Q: What does HSE06+D3(BJ) give for WMoS3Te (P3m1)?
A: The theoretical min. direct gap is 1.234 eV.